W(110)/m-HfO2(010)/W(110) MIM structure with 5.6 added oxygen atoms per nm², W atom (bonded to 2 O at 2.04 to 2.21 Å, 1 N at 2.14 Å and 6 W at 2.69 to 3.25 Å; bonded to the added N; in the electrode's outer plane) at N on O's site (1.7 Å into the monoclinic HfO2(010) from the electrode's outer plane) in a stack; r²SCAN ΔSCF (remark: atoms' shifts narrowly missed their lab check; one small model of the interface); W 4f7/2 binding energy relative to the Fermi level, calibrated to one measured line: 31.69 eV; W 4f CLS vs. the average BE in the defect-free electrode interior: 0.60 eV
a single Al adatom on Si(100)-(2×1), with one Cl on each dimer atom; PBEsol (remark: the same calculation in r2SCAN+rVV10 missed its lab check on metal adatoms; a lower site between the capping atoms may have been missed); Ead, free-atom reference (negative for exothermic adsorption): -2.362 eV
Mo, Pd on a lattice site (Pd_Mo); r2SCAN (remark: the same calculation in PBEsol missed its lab check); elastic dipole P, with Pij = P δij (positive for expansion of the host): -1.2 eV
layered hexagonal (held flat) GaN with Y on 33.3% of the cation sites, clamped to the wurtzite phase's (0001) plane at +3% biaxial strain, one quasi-random Ga32Y16N48 cell; r²SCAN+rVV10 (remark: not checked against measurements); energy above the wurtzite film: 221.4 meV per formula unit
the reaction SiH3Cl* → SiH2Cl* + H* on Si-terminated PtSi(011) (axes b < a < c); rev-vdW-DF2; TS Si···H distance (bond cleavage): 1.63 Å; rigid-slab imaginary frequency at the first-order saddle point, given as a positive number: 157 cm^-1; net Bader charge of the adsorbate at the transition state: -0.19 e; ZPVE correction to the forward barrier height: -0.06 eV
single interstitial Cu atom in a-TeO2, charge state +2, averaged over the lowest-energy site in each cell; r2SCAN (remark: a learned potential made the glass); electrons lost by Cu according to Bader charge analysis: 1.17 e; net spin moment: 1 μB
aqueous cleavage of the Si-Si bond of SiH-Si across the dimer of a nine-atom cage cut from Si(100) and capped with H (a cluster model of silicon) by water, in neat water with 3 additional explicit waters, direct route without adduct formation; ωB97M-V/SMD//B3LYP-D4 (remark: this method missed its lab check); overall free-energy barrier ΔG‡ (25 °C, largest climb from the reactants or any earlier minimum): 96.8 kJ/mol; base-10 logarithm of the per-bond Eyring rate (s⁻¹) in neat water at 25 °C: -4.2
amorphous Ga2O3, Ga atom (bonded to 5 O; 2.69 Å from the defect) at interstitial H (charge +1; as a hydroxyl; nearest metals Ga at 2.3 Å, Ga at 2.4 Å, Ga at 2.5 Å, Ga at 2.7 Å and Ga at 3.1 Å); HSE06 on r²SCAN geometries (remark: such values missed their lab check; a learned potential made the glass); ⁷¹Ga QCC (C_Q): -17.6 MHz
a-SiO2 with 4.1 surface OH sites per nm², band of the symmetric Si-O stretch of OH bonded to Si (mixed with the Si-O stretch of OH bonded to Si; motion of the slab's own bonds; one mode per cell), lateral cell size 1.5 nm²; rev-vdW-DF2 (remark: not checked against measurements; one small patch, and a learned potential made the glass); IIR per cell (E ⊥ surface): 21 km/mol
gaseous AlHCl, name: chlorohydridoaluminium; CCSD(T)//ωB97X-D3(BJ); adiabatic ionisation energy: 7.42 eV
adsorbate-free In0.5Ga0.5As(110), etch step *AsH2 + *AsH → *As + AsH3(g) (AsH3 forming from AsH2 and a neighbouring AsH; once the site has reacted with 3 HF), lateral cell area of 1.46 nm²; rev-vdW-DF2//r²SCAN+rVV10 (remark: not checked against measurements; a higher saddle may lie on the way; the alloy is an ordered stand-in; the initial surface may have a lower form; the saddle covers only a later part of the step); kinetic barrier: 0.78 eV
SiH3N(C(CH3)(NCH3))(CH3) adsorbed on Sc/Si-terminated ScSi(010) (axes c < a < b); detailed balance with unit sticking on r²SCAN+rVV10//rev-vdW-DF2 (remark: the same calculation in rev-vdW-DF2 missed its lab check on binding energies); log10 of the desorption rate constant in s⁻¹ at 200 °C: -6.4; log10 of the desorption rate constant in s⁻¹ at 300 °C: -1.7; log10 of the desorption rate constant in s⁻¹ at 400 °C: 1.5
aqueous cleavage of the Si-Si bond of SiH2-SiH2 in the ring SiH2(SiH2)3 (a cluster model of amorphous silicon) by F⁻, extra explicit waters: 3, etchant: 1 M, mechanism: associative; r²SCAN-D4/SMD//B3LYP-D4 (remark: this method missed its lab check); Gibbs free energy of the fourth transition state (H transfer) relative to the separated reactants at 25 °C: 42.9 kJ/mol; relative free energy of the product complex (PC) at 25 °C, with the sum of the isolated reactants set to zero: -68.8 kJ/mol
bixbyite In2O3, N–H complex (N_O–H_i), charge 0, C1 symmetry, local vibrational mode: the highest of 4, mainly a stretch of N-H; RPBE at r²SCAN's lattice; harmonic frequency: 3260 cm^-1
[AlF2(H2O)4]+ + F- = [AlF3(H2O)3] + H2O (aqueous); ωB97M-V/C-PCM//B3LYP-D4 with no outer waters (remark: the same calculation in ωB97M-V/SMD missed its lab check); log K for binding at 25 °C: 20.8
alpha-Al2O3 (space group R-3c, no. 167), Si–vacancy complex (Si_Al–Vac_O), charge -2, spin 1/2, about C1 symmetry, nucleus: Si with 1 O at 1.90 Å, part of the defect and with the most spin; DD-PBE0 on HSE06 geometries; spin density integrated over the atom's Voronoi cell: 0.591 electrons
hydrolytic Si–N scission mediated by aqueous H3PO4 in a Si(NHSiH3)2(NH2)-NHSiH3 cluster representing silicon nitride, microsolvated by 3 extra waters, 1 mol/L etchant, associative route, not the most favorable path found; ωB97M-V/C-PCM//B3LYP-D4 (remark: this method missed its lab check; ωB97M-V's Si-N barriers are far below those from measured etch rates); overall free-energy barrier ΔG‡ (25 °C, largest climb from the reactants or any earlier minimum): 55.1 kJ/mol
the gas-phase dissociation In(MeCp)Me⁺ → In(MeCp)⁺ + CH3; ωB97M-V//ωB97X-D3(BJ) (remark: not checked against measurements; a structure keeps a stray imaginary mode); fragmentation energy at 0 K: 2.07 eV
gaseous AsH2(NHtBu), name: (tert-butylamino)arsine; ωB97X-D3(BJ); shortest As–H bond length (central atom to ligand): 1.521 Å; max. central atom-ligand distance d(As-H): 1.531 Å; interatomic distance d(As-N): 1.837 Å; angle between two As–H bonds: 92 °; minimum H-As-N angle: 98 °; maximum H-As-N angle: 102 °
2×1-reconstructed Si(001), otherwise H-terminated, reaction SiHCl3(g) → SiHCl2* + Cl* (dissociative adsorption) at neighbouring atoms of two dimers in one row (bare Ge and bare Ge), 2.36 nm² slab cell; transition-state theory on RPBE//r²SCAN+rVV10 (remark: r2SCAN+rVV10 missed its lab check on barriers); log rate (base 10, s⁻¹ per free site) with the gas at 1 Torr as the initial state, at 400 °C: -3.3; log rate (base 10, s⁻¹ per free site) with the gas at 1 Torr as the initial state, at 600 °C: -2.2; log rate (base 10, s⁻¹ per free site) with the gas at 1 Torr as the initial state, at 800 °C: -1.4; log rate (base 10, s⁻¹ per free site) with the gas at 1 Torr as the initial state, at 1000 °C: -0.9
rhombohedral ZnInGaO4 (space group R3m, no. 160), Sc on the Zn site (Sc_Zn), ordered model, q = +1; PBEsol; smallest eigenvalue of the on-site force-constant matrix of Sc: 18.3 eV/Å²; on-site force constant of Sc along the intermediate principal axis: 19.1 eV/Å²; largest eigenvalue of the on-site force-constant matrix of Sc: 19.2 eV/Å²
the aqueous cleavage of the Si-N bond of SiF3-NH2 (a cluster model of silicon nitride) by water (helped by H3PO4), 3 further explicit waters, etchant at 1 mol/L, associative path; PBE0-D3(BJ)/SMD//B3LYP-D4 (remark: this method missed its lab check; the change with temperature is unreliable; ωB97M-V's Si-N barriers are far below those from measured etch rates); log₁₀(k_TST/s⁻¹) per bond (80 °C, [etchant] = 1 M): 3.8; log₁₀(k_TST/s⁻¹) per bond (160 °C, [etchant] = 1 M): 5.7
clean Ru(0001) surface, reaction Ru(acac)2(CO)2 → Ru(acac)(CO)2* + acac* (Ru(acac)2(CO)2 = bis(acetylacetonato)dicarbonylruthenium) at a full inhibitor layer of (dimethylamino)trimethylsilane (bound by SiMe3(NMe2) → SiC5H14N* + ½ H2; 1.9 per nm²), 1.57 nm² supercell, gas pressure 10 Pa; transition-state theory on r²SCAN+rVV10 (remark: not checked against measurements; from a constrained structure, not a true saddle; the inhibitors move aside, over an unknown barrier; the product can fall back, so it assumes a further step that takes 1 s; with estimated vibrations); lg(r_net / s⁻¹) per site, competing pathways excluded, T = 150 °C: -8.5; lg(r_net / s⁻¹) per site, competing pathways excluded, T = 250 °C: -7.5; lg(r_net / s⁻¹) per site, competing pathways excluded, T = 350 °C: -8.8
In-Ga-Zn oxide (amorphous, 2:2:1 metal atomic ratio), O atom (bonded to 2 In, 1 Ga and 1 Zn; 3.95 Å from the defect) at interstitial H (charge -1; as a hydroxyl; nearest metals In at 2.6 Å, In at 2.6 Å, In at 2.7 Å, Ga at 2.8 Å and In at 2.8 Å); r2SCAN (remark: not checked against measurements; a learned potential made the glass; it may ionize in a larger cell; metals trap two of the electrons, and in HSE06 such forms are almost never as stable as charge +1; without the cell's charged background, about 0.2 eV higher per unit of positive charge; with the core hole its sign may differ); initial-state oxygen 1s core-electron binding energy minus its mean value in the film without defects: 0.35 eV; initial-state O 1s core-level binding energy shift relative to the same atom in the defect-free structure: 0.03 eV